Compound  Symmetry  System  Method  Net magnetic moment [μB/atom]  experiment
ScLaBiFeO₆  R3  +2.4% equibiaxial strain in (0001), other strain components zero  PBE  0.50  -
Fe  I4/mmm  biaxially strained by +1.6% in the (001) plane  PBE  0.00  Fe (bct, I4/mmm): saturation moment per atom = 2.2 μB (40 K, 0.8 nm film on MgO(001), Au capped, polarised neutron reflection)
SbVS₄  P-6m2  spin-polarized, FM  LDA  0.10  -
BiFe₂AlO₆  R3  [1-100], [0001] shear strain component = +1.2%  PBEsol+U  0.00  -